Simulation summary

| Formula | System | Functional | Remark | Relative Gibbs energy of the post-reaction complex (25 °C, separated reactants as zero) [kJ/mol] |
|---|---|---|---|---|
| the aqueous cleavage of the Al-O bond of Al(OH)2(H2O)-OSi(OH)3 (a cluster model of a silicate of Al) by NH3 | 3 further explicit waters, etchant at 1 mol/L, a path on which the metal first binds the new group | LC-ωPBE-D3(BJ)/SMD//B3LYP-D4 | this method missed its lab check; includes the metal's uptake of water; the metal may hold too few waters; forms with a further bridge, which can be much lower, were left out | 4.6 |